{"compound": "amorphous gallium zinc oxide with an atomic Ga:Zn ratio of 1:1", "system": "Ga atom (neighbours O at 1.88, 1.88 and 1.89 Å; nearest metal Zn at 2.94 Å; 1.81 Å from the defect) with the most spin in its sphere at an O vacancy (charge +1; the missing O was bonded to 2 Ga and 1 Zn; nearest metals Ga at 1.8 Å, Zn at 2.5 Å, Ga at 2.7 Å, Zn at 3.6 Å and Ga at 3.7 Å)", "method": "DFT (r2SCAN)", "remark": "a learned potential made the glass; this form is never the stable one in HSE06", "net s spin on the atom (in its PAW sphere) [electrons]": 0.177, "net p spin on the atom (in its PAW sphere) [electrons]": 0.131, "net d spin on the atom (in its PAW sphere) [electrons]": -0.001}
{"compound": "a-InGaZnO4 model prepared by cooling at 270 K/ps", "system": "O atom (neighbours Ga at 1.81 Å (which has 3 O), Zn at 1.98 Å (4 O), In at 2.12 Å (5 O); 2.85 Å from the defect) at an O vacancy (charge +1; the missing O was bonded to 1 In, 1 Ga and 2 Zn; nearest metals Ga at 1.9 Å, In at 2.2 Å, Zn at 2.4 Å, Zn at 2.6 Å and Ga at 3.4 Å)", "method": "LAK on r²SCAN geometries", "remark": "a learned potential made the glass; this form is never the stable one in HSE06", "net s spin on the atom (in its PAW sphere) [electrons]": 0.005, "net p spin on the atom (in its PAW sphere) [electrons]": 0.058}